[r2SCAN with spin–orbit coupling] Li2EuSiS4 (I-42m): orbital magnetic moment of europium with spins along c = -0.009 μB, Eu orbital magnetic moment (spin quantization axis along a) = -0.019 μB
[r2SCAN with spin–orbit coupling] AgMnF4 (I4_1md): orbital magnetic moment of manganese with spins along c = -0.005 μB, Mn orbital magnetic moment (spin quantization axis along a) = -0.015 μB
[r2SCAN with spin–orbit coupling] Na2MnF4 (Pbam): orbital magnetic moment of manganese with spins along c = 0.002 μB, Mn orbital magnetic moment (spin quantization axis along a) = 0.002 μB
[r2SCAN with spin–orbit coupling] NiRh4Pd (P4/mmm): orbital magnetic moment of palladium with spins along c = 0.031 μB, orbital magnetic moment of palladium with spins along [110] = 0.020 μB